First-principles data

| Compound | Space group | Case | Method | Remark | Result |
|---|---|---|---|---|---|
| LaO₃ | Cmcm | - | TM | - | DOS within ~0.2 eV of EF 0.167 states/eV per atom |
| RuIrCuAl | P4mm | - | hybrid DFT (HSE06) | - | theoretical Eg 0.00 eV |
| Ti3Al | P63/mmc | (10-11) surface, 16.8 Å film | PET-MAD-S 1.6 (machine-learned potential) | - | specific surface energy 2.40 J m-2 |
| In₂AuPd₂ | P4/mbm | - | DFT (PBEsol) | without LO-TO splitting | highest optical phonon frequency at Γ 228 cm-1 |
| MoNbV₂Te₈ | Pmm2 | neutral vanadium interstitial, relative to the pure elements, supercell of 24 atoms | MACE-MPA-0 (machine-learned potential) | doubtful: it includes the strain energy of another functional's geometry | E_form 0.03 eV |
| Rh₈Y₃Mg | Cm | neutral Rh-site vacancy (site 1 of 4), relative to the pure elements, supercell of 36 atoms | hybrid DFT (HSE06) | doubtful: it includes the strain energy of another functional's geometry | E_form 2.03 eV |
| In₂Sc₃Y₃N₈ | Pm | - | DD-r²SCANH | - | theoretical largest gap near EF 1.694 eV; theoretical energy of the lowest unoccupied state relative to the highest occupied state 1.694 eV |
| NbOBr₂ (niobium oxide dibromide) | - | two-dimensional crystal | DFT-LDA | - | electron affinity χ 4.76 eV |
| V₂Pb₃SrO₈ | Amm2 | - | DFT (PBEsol) | - | theoretical Eg 0.00 eV |
| Ti6Ga2C | P4/mmm | - | OFR2 | - | DOS within ~0.4 eV of EF 1.000 states/eV per atom |
| AgCa₂ | P6̄2m | (101̄0) slab, thickness t = 21.2 Å | DFT (r2SCAN) | - | WF 2.70 eV |
| ZrMnZn4 | F-43m | neutral O interstitial, 24-atom cell | hybrid DFT (HSE06) | - | DOS within ~0.4 eV of EF 0.379 states/eV per atom; spin polarization near EF -20.51 %; net spin magnetization integrated over the cell 8.323 Bohr magnetons; largest single-site spin moment (m_max) 4.091 Bohr magnetons |
| Al₂CuNiLa | P4/nmm | (100) slab, thickness t = 4.2 Å | hybrid DFT (HSE06) | - | theoretical Eg 0.00 eV |
| InMg₂SbN₄ | Pmn2₁ | Ga-on-Mg substitution, substitution level 1/16 | r²SCAN+rVV10 | - | theoretical largest gap near EF 1.413 eV; theoretical energy of the lowest unoccupied state relative to the highest occupied state 0.000 eV |
| ZrAuCuNi3 | R3m | - | DFT (PBEsol) | - | E_f -0.44 eV/atom |
| Ag₂YLa | Fm3̄m | (110) slab, thickness t = 10.4 Å | hybrid DFT (HSE06) | - | WF 2.99 eV |
| V₂Ti₃N₄ | C2/m | (110) slab, thickness t = 11.1 Å | DFT (r2SCAN) | - | specific surface energy 3.29 J m-2 |
| HfSbSe₄ | C2/m | neutral Sb antisite on the Hf site, relative to the pure elements, supercell of 36 atoms | r²SCAN+D3(BJ) | - | E_form 4.11 eV |
| AgPd₃Hf₂ | P4mm | (110) slab, thickness t = 9.7 Å | hybrid DFT (HSE06) | - | theoretical Eg 0.00 eV |
| Cu₈BaP₄ | P1̄ | (100) slab, thickness t = 5.0 Å | DFT (PBEsol) | - | specific surface energy 1.21 J m-2 |
| Al₃Cu₂Ta₃ | P3m1 | - | EAM (force field) | - | min. optical phonon freq. at Γ (imag. as negative) 45.39 cm-1 |
| W₃TaS₃Se₅ | P1 | Bi-on-W substitution (next to 1 S and 5 Se), substitution level 1/6 | r²SCAN+D3(BJ) | - | cell length a 3.387 Å; unit cell dimension b 5.879 Å; c-axis length 12.99 Å; mean distance between the dopant and its 6 nearest neighbours 2.725 Å; change in average atomic volume 5.066 % |
| Nb₄Pb₂SrBa₂O₁₅ | P3m1 | - | r²SCANh | - | theoretical Eg 4.02 eV |
| LiCdPSe4 | I-4 | neutral Cd-on-Li antisite, 35-atom cell, from the pure elements | TM | doubtful: it includes the strain energy of another functional's geometry | E_form 2.37 eV |